Calculated properties

Task: estimate the r2SCAN+rVV10 result for a loss peak (mostly the antisymmetric N-C stretch of CH2 bonded to C and N) in the infrared difference spectrum (after less before, reacting groups only, field normal to the surface, 20 cm-1 line width) of the step O-H* + O-SiH2(NEt2)* → (O)2SiH2* + HNEt2 (earlier: SiH2(NEt2)2 binds at O-H and loses NEt2 as HNEt2) on amorphous InGaZnO4 with 6.9 OH/nm² (1.2 nm² cell) (remark: such values missed their lab check in r2SCAN+rVV10; one small patch, and a learned potential made the glass; the product may have lower forms).
Answer: ω_harm 1178 cm⁻¹

Task: estimate the HISS result for Mn incorporated on the Zr sublattice (Mn_Zr) in monoclinic ZrO2 (net spin 3 μB at charge 0 and 4 μB at charge -1) (remark: from an extrapolated curve; such barriers missed their lab check, and real ones can be far lower).
Answer: classical barrier for electron capture at charge state 0 (configuration-coordinate diagram) 1.27 eV

Task: estimate the ωB97M-V/SMD//B3LYP-D4 result for the third transition state in the aqueous cleavage of the Si-Si bond of SiH3-SiH3 (a cluster model of silicon) by water (6 further explicit waters, in pure water, associative path; at this point: H transfer).
Answer: partial charge on the central Si from IAO population analysis 1.01 e and leaving Si atom charge (IAO) -0.13 e

Q: What does HSE06 on r2SCAN geometries give for an O atom (bonded to 2 In and 1 Zn; 3.10 Å from the defect) at an O vacancy (charge 0; the missing O was bonded to 1 In and 2 Zn; nearest metals Zn at 1.2 Å, In at 1.8 Å, Zn at 2.5 Å, Zn at 3.3 Å and Zn at 3.3 Å) in amorphous In-Ga-Zn oxide (In:Ga:Zn = 2:1:3) (remark: such values missed their lab check; a learned potential made the glass)?
A: The nuclear quadrupole coupling constant C_Q of ¹⁷O is 5.45 MHz.

Task: estimate the HSE06 on r2SCAN geometries result for an O atom (bonded to 3 In and 1 Zn at 2.00 to 2.34 Å) in amorphous mixed oxide of indium, gallium and zinc in the atomic proportions 5:1:6 (defect-free, quenched sample 7) (remark: such values missed their lab check; a learned potential made the glass).
Answer: nuclear quadrupole coupling constant C_Q of ¹⁷O 3.28 MHz

Q: What does HSE06 give for a defect pair of Al incorporated on the Ga sublattice and Mg incorporated on the Ga sublattice (Al_Ga–Mg_Ga) in monoclinic Ga2O3 (charge 0, spin 1/2, on the Ga site with 6 O at a mean 2.00 Å and the Ga site with 6 O at a mean 2.00 Å, about C1 symmetry, nucleus: Al with 6 O at 1.88 to 2.00 Å, part of the defect, 2.0 Å from the atom with the most spin)?
A: The ²⁷Al quadrupolar coupling constant is 4.71 MHz, the asymmetry parameter η is 0.17, the spin-up minus spin-down electron count in the atom's Voronoi cell is -0.007 electrons, the local s-channel spin population (PAW-sphere projection) is -0.002 electrons, the p contribution to the site's PAW-sphere spin magnetisation is -0.004 electrons and the integrated d spin density inside the atomic PAW sphere is -0.002 electrons.

Q: What does transition-state theory on r2SCAN+rVV10 give for the reaction B-O + H2 → B-H + H-O of one molecule with one B-O bond in borosilicate glass (BSG) with 4 B atoms per 15 Si atoms (Si30B8O72 cell) (at one 1.37 Å bond picked as typical, with the attacked B bonded to 3 O, and the leaving O to 1 B and 1 Si at an angle of 118° to the bond) (remark: not checked against measurements; the glass is a bond-switching model; the attacked bond doesn't fully break; no tunnelling or back reaction)?
A: The log10 of the frequency factor in s⁻¹ at 900 °C, zero-point term included is 11.9.

Task: estimate the RPBE//r2SCAN+rVV10 result for the reaction ZnEt2 → ZnEt* + Et* (dissociative adsorption) on clean Cu(100) (1.01 nm² cell) (remark: not checked against measurements).
Answer: energy of reaction, from isolated reactants to product 0.05 eV and E(product, best site found) − E(separated reactants) -0.09 eV

Task: estimate the r2SCAN+rVV10 result for the reaction Si-H + HBr → Si-Br + H2 of one molecule with one Si-H bond in hydrogenated amorphous silicon carbonitride (SiCN:H) with 21% H (modelled as Si46N32C26H28) (mean over 3 typical bonds) (remark: this method missed its lab check on reaction energies; the glass is a bond-switching model; this glass's gap and easiest reactions may be those of defects; many such bonds gave no path).
Answer: energy of reaction (referenced to the free gas and pristine glass, with the byproduct desorbed to the gas phase, negative when favorable) -0.68 eV

Q: What does PBEsol ΔSCF on r2SCAN+rVV10 geometries give for a Si atom (bonded to O and 3 C) of intact adsorbed SiMe3(OH) on Ru(0001)-p(2×2)-O (θ = 1/4, hcp sites) (coverage 0.99 per nm²) (remark: its lab check passed, but had no case like this; the hole is probably overscreened in this small cell)?
A: The BE(Si 2p3/2) relative to the Fermi edge with single-line experimental calibration is 101.00 eV.

Q: What does r2SCAN+rVV10//rev-vdW-DF2 give for cyclo[CH2CH2CH2CHCH]* → cyclo[CH2CH2CHCHCH]* + H* on the Al/Cu-terminated η2-CuAl(001) surface (axes b < c < a) (remark: the same calculation in rev-vdW-DF2 missed its lab check)?
A: The reaction barrier measured from the adsorbed reactant is 1.09 eV and the Ea,app (from the gas-phase reactant) is -0.19 eV.

Q: What does r2SCAN give for a defect pair of Al incorporated on the Y sublattice and a vacancy on the O sublattice (Al_Y–V_O) in cubic Y2O3 (No. 206) (charge -2, C1 symmetry, local vibrational mode: the highest of 2, mainly a stretch of O-Al) (remark: its lab check passed, but had no case like this; may lie within the host's longitudinal optical band)?
A: The harmonic isotopic shift on replacing ¹⁶O with ¹⁸O at a site 1.83 Å from the defect's Al is -7.1 cm⁻¹.

Task: estimate the PBEsol result for interstitial Co diffusion in rhombohedral perovskite LaAlO3 (path: the lowest for long-range travel, charge 0) (remark: not checked against measurements).
Answer: diffusion barrier 1.40 eV

Q: What does r2SCAN-D4/SMD//B3LYP-D4 give for the aqueous oxidation of the Si-B bond of SiF3-BH3⁻ (a cluster model of boron-doped silicon) by peracetic acid (3 further explicit waters, etchant at 1 mol/L, multistep oxidation) (remark: this method missed its lab check; the change with temperature is unreliable)?
A: The common logarithm of the transition-state theory (TST) rate per bond per second in 1 molar etchant at 80 °C is -0.5.

Task: estimate the HSE06 on r2SCAN+rVV10 geometries result for polar orthorhombic (Pca21) HfO2 with Mg on 6.25% of the cation sites and Ta on 12.5% of the cation sites (stress-free, one quasi-random Hf26Ta4Mg2O64 cell, lowest unconstrained path found for polarization reversal in 32 formula units) (remark: the saddle is unconfirmed).
Answer: calculated electronic band gap (at the transition state) 5.63 eV

Task: estimate the r2SCAN+rVV10 result for the reaction O-H* + SnBr4 → O-SnBr3* + HBr (first ligand exchange) on α-cristobalite SiO2(101) surface with 4.9 single silanol groups/nm² (1.63 nm² cell).
Answer: pre-reaction HOMO level of the slab relative to E_vac -8.31 eV, lowest unoccupied eigenvalue of the slab prior to the step (E_vac = 0) -1.60 eV, post-reaction HOMO level of the slab relative to E_vac (any gaseous by-product removed) -7.98 eV and vacuum-aligned lowest empty level of the slab after reaction and purge of any gaseous product -3.96 eV

Q: What does PBE0-D3(BJ) on r2SCAN+rVV10 geometries give for one Kr atom in a-Ta2O5 (at one cell's bottleneck, in a ring of 6 Ta and 6 O atoms, centred 1.67 Å from the nearest atom of the undisturbed glass, closest contact Kr to O 2.55 Å) (remark: not checked against measurements; a learned potential made the glass; bonds of the glass change; the energy may include a settling of the glass)?
A: The permeation barrier (highest point on the lowest-barrier path through the glass, relative to the free gas) is 3.41 eV and the Ea for diffusion (highest transition state on the easiest route through the glass vs. the most stable site) is 2.81 eV.

Task: estimate the transition-state theory on ωB97M-V//r2SCAN+rVV10 result for the reaction Al(CH3)2* + H* → AlCH3* + CH4(g) (elimination from an adsorbed fragment; the group's CH3 leaves with the other site's H) at two bonded surface atoms (Ga-H and N-Al(CH3)2) on otherwise bare GaN(10-10) (1.32 nm² cell) (remark: not checked against measurements; the surface rearranged as it relaxed).
Answer: log10 of the rate constant in s⁻¹ from the start of the path at 700 °C 0.6, log10 of the rate constant in s⁻¹ from the start of the path at 900 °C 2.9 and log10 of the rate constant in s⁻¹ from the start of the path at 1100 °C 4.5

Task: estimate the binary-encounter-Bethe (BEB) theory on Hartree-Fock orbitals with an ωB97M-V threshold result for gaseous TiCl4(thf) (name: tetrachloro(tetrahydrofuran)titanium) (remark: not checked against measurements).
Answer: total electron-impact ionization cross section Q_ion(100 eV) 25.1 Å², total electron-impact ionization cross section Q_ion(200 eV) 20.1 Å², total electron-impact ionization cross section Q_ion(500 eV) 11.8 Å² and total electron-impact ionization cross section Q_ion(1000 eV) 7.17 Å²

Task: estimate the rev-vdW-DF2 result for atomic carbon incorporated interstitially just below the Si-terminated (021) facet of ZrSi2 (axes c < a < b, 1.6 C atoms/nm², most stable site 2.58 to 5.16 Å deep).
Answer: vertical position of C above the clean surface's outermost atoms -4.42 Å, distance from the carbon atom to its nearest silicon neighbor 1.92 Å, distance from the carbon atom to its nearest zirconium neighbor 2.12 Å and C Bader charge -2.26 e

Q: What does TASK give for C_O with added H near the a-HfO2/a-InGaZnO4 interface (1.0 Å into the amorphous InGaZnO4 from interface 2) (remark: one site in one model; one charge is only metastable; the glass itself may hold the carrier; the same calculation in HSE06 missed its lab check)?
A: The Fermi level above the amorphous InGaZnO4 VBM at which charge states +1 and 0 have equal formation energy is 3.08 eV.

Task: estimate the rev-vdW-DF2 result for a 5-atom In cluster on hydroxylated monoclinic HfO2(-111), with 2.3 terminal OH and 2.3 bridging OH per nm² (lowest form found, unreacted with the surface) (remark: the same calculation in r2SCAN+rVV10 missed its lab check).
Answer: per-atom dissociation energy of the supported cluster into isolated adatoms 0.36 eV, dissociation energy for loss of one atom as an isolated adatom 0.63 eV, Eb/n relative to isolated gas-phase atoms (positive = bound) 1.74 eV and fragmentation energy into adsorbed clusters of 3 and 2 atoms 0.75 eV

Task: estimate the ωB97X-D3(BJ) result for the reactant complex of the gas-phase protolysis Pt(CH3)2(cod) + CH3CH(CH3)OH → Pt(CH3CH(CH3)O)(CH3)(cod) + CH4 (singlet; cod: 1,5-cyclooctadiene).
Answer: entropy change from the isolated reactants at 298 K and 1 bar -167.3 J/(mol K) and overall charge on the first reactant's atoms by Hirshfeld (stockholder) partitioning 0.04 e

Task: estimate the rev-vdW-DF2 result for CH3C(CH)OH adsorbed on Ir(100) (remark: this method missed its lab check).
Answer: reaction energy to form it from the gases CH4, H2O and H2 1.83 eV